Computed values

Calculations on a slab model of the tetragonal HfO2 (110) surface (P42/nmc, free-standing, 6 cation layers) (indexing cell 3.6 Å × 3.6 Å × 5.2 Å, HCl uptake of 1 per 26 Å² per side) with LDA on r²SCAN+rVV10 geometries (remark: not checked against measurements; the film left that phase as it relaxed, and what it became depends on the search; the bare film was held to its symmetry) yield an adsorption energy per HCl relative to the bare film (negative if favorable) of -3.311 eV.

With one-shot HSE06 on r²SCAN+rVV10 orbitals and geometries, we obtain for an unsupported (001) nanosheet comprising 6 cationic layers of orthorhombic Pca21-ZrO2 (polar c axis, OH⁻ groups added to the positive face and H⁺ ions to the negative face, 1 of each per 27 Å² surface cell) (remark: not checked against measurements; rough, as the bare film leaves this phase) an energy of reaction of the pristine film with H2O, per charge pair formed on its faces (negative if exothermic) of -0.930 eV.

Calculations on an unsupported (001) nanosheet comprising 2 cationic layers of orthorhombic Pca21-Hf0.5Zr0.5O2 (polar c axis, layer-by-layer Hf/Zr ordering, 2 adsorbed H2O per face per 26 Å² surface unit cell) with r²SCAN on r²SCAN+rVV10 geometries (remark: the same calculation in r2SCAN+rVV10 missed its lab check; includes the effect of the field from its faces' net charge; it may have no barrier to the lower form; rough, as the bare film leaves this phase; only metastable) yield an adsorption energy per H2O relative to the bare film (negative if favorable) of -1.218 eV.

Calculations on a (0001) slab in vacuum with 3 cation layers cleaved from bulk wurtzite AlN (space group P6_3mc) (2×2 supercell, 3 F⁻ adsorbed on the positive surface and as many H⁺ on the negative surface per 33 Å² cell) with PBEsol on r²SCAN+rVV10 geometries (remark: not checked against measurements; rough, as the bare film leaves this phase) yield an energy of reaction of the pristine film with HF, per charge pair formed on its faces (negative if exothermic) of -2.629 eV.